DFT results

Crystal, Case, Theory, Remark, Result
clean W(110) surface, "C atom (in C5MoO5; bonded to O and Mo; one of 3 alike) of the adsorbed product of the step Mo(CO)6 → Mo(CO)5* + CO*, coverage 0.88 per nm²", r²SCAN+rVV10, the product may have lower forms, bond length C-O 1.14 Å; bond length C-Mo 2.04 Å; height above the adsorbate-free surface's top heavy atom 3.3 Å
bare TiN(100) surface, "C atom (in C2F3O2; bonded to 2 O and C) of reacted CF3COOH (split into C2F3O2 (on Ti) and H (on N)), coverage 0.86 per nm²", r²SCAN+rVV10, other products may be lower, bond length C-O 1.25 Å; bond length C-C 1.55 Å; height above the adsorbate-free surface's top heavy atom 2.6 Å